Simulation summary

When Ti2TaGe6 in C222 is calculated with DFT-r2SCAN, the field gradient Vzz (Ti) is 0.78 ×10²¹ V/m², the field gradient's asymmetry (Ti) is 0.57, the quadrupole coupling size (Ti) is 4.65 MHz, the highest NQR line (Ti) is 0.961 MHz, the field gradient Vzz (Ta) is -3.51 ×10²¹ V/m² and the field gradient's asymmetry (Ta) is 0.28. When the La-Mg-Ag compound LaMg7Ag5 in No. 44 is calculated with DFT-r2SCAN, the plasma frequency is 3.75 eV, the rms Fermi velocity is 4.58 ×10⁵ m/s, the resistivity times mean free path is 17.6 ×10⁻¹⁶ Ω m², the lowest plasma frequency is 3.59 eV, the highest plasma frequency is 4.02 eV and the resistivity times mean free path along best axis is 15.8 ×10⁻¹⁶ Ω m².